| Crystal | Space group | Theory | Calculated E_gap [eV] | measured |
|---|---|---|---|---|
| La1 N1 O2 Tc1 | Pnma | hybrid DFT (HSE06) | 1.30 | - |
| O10 Y6 | C2/m | r2SCANh | 5.18 | - |
| BaSrHf2N4 | P4mm | DFT (r2SCAN) | 1.78 | - |
| B18 K5 Rb1 Si6 | Cm | hybrid DFT (HSE06) | 3.17 | - |
| K4TlAgS4 | I222 | an optimally tuned hybrid with spin-orbit coupling | 3.20 | - |
| Hg1 I2 | P-3m1 | hybrid DFT (HSE06) | 2.00 | Hg1 I2 (α, tetragonal): band gap 2.13 eV (direct) |
| Hf1 Nb2 S1 | P4/nmm | DFT (r2SCAN) | 0.00 | - |
| Ca2Sn | Pnma | DFT (r2SCAN) | 0.31 | band gap 0.9 eV (PbCl2 type) |
| Hf2 N2 Se1 | Immm | hybrid DFT (HSE06) | 2.93 | - |
| Li2 Mn4 O27 Ru3 Sr12 | P3 | r2SCAN+U | 0.19 | - |
| In2TeSe | Cm | r2SCAN+rVV10 | 0.70 | - |
| B2 Nb1 O6 Sc1 | R-3 | hybrid DFT (HSE06) | 2.12 | - |